Q: What does r2SCAN give for the (102) surface of MgZn3Se4 [I-42m]?
A: The surface energy is 0.44 J/m².

Task: estimate the r2SCAN result for the (10-11) facet of ScSe (scandium monoselenide) [P6_3/mmc, hexagonal].
Answer: surface energy 0.85 J/m²

Task: estimate the r2SCAN result for the Fe3Ni3B2 (10-3) surface [P2_1, monoclinic].
Answer: surface energy 2.47 J/m²

Q: What does r2SCAN give for the Au3SbS3 (13-41) surface [R3c, rhombohedral] (remark: may be polar)?
A: The surface energy is 0.41 J/m².

Task: estimate the r²SCAN+rVV10 result for the TlNbI6 (11-23) surface [R3, rhombohedral].
Answer: surface energy 0.18 J/m²

Q: What does r²SCAN+rVV10 give for the (0001) surface of RbTi3Bi5 [P6/mmm]?
A: The surface energy is 0.26 J/m².

Q: What does r2SCAN give for the LiCuSb (001) surface [P4/nmm, tetragonal]?
A: The surface energy is 0.34 J/m².

Task: estimate the r2SCAN result for the V2MoSi (111) surface [P4_2/mmc, tetragonal].
Answer: surface energy 2.93 J/m²

Q: What does r2SCAN give for the AgGaSi2As2P2 (110) surface [P-4, tetragonal] (remark: may be polar)?
A: The surface energy is 0.74 J/m².

Q: What does r²SCAN+rVV10 give for the PbAs2Te4 (10-2) surface [P2_1/m, monoclinic]?
A: The surface energy is 0.26 J/m².

Task: estimate the r2SCAN result for the (11-20) surface of GdLu3O6 [R3].
Answer: surface energy 1.55 J/m²

Task: estimate the r2SCAN result for the (311) surface of ErPt2 [Fd-3m].
Answer: surface energy 1.70 J/m²

Q: What does r2SCAN give for the Cd2Sn3O8 (100) surface [C2/m, monoclinic]?
A: The surface energy is 0.62 J/m².

Q: What does r2SCAN give for the Mg3Rh4Al (211) surface [Im-3m, cubic]?
A: The surface energy is 2.09 J/m².

Task: estimate the r2SCAN result for the (112) facet of KLaW2O8 (potassium lanthanum tungstate) [I-4, tetragonal].
Answer: surface energy 0.53 J/m²

Q: What does PBEsol give for the LiNiRhSb (100) surface [P4/nmm, tetragonal] (no spin)?
A: The surface energy is 1.16 J/m².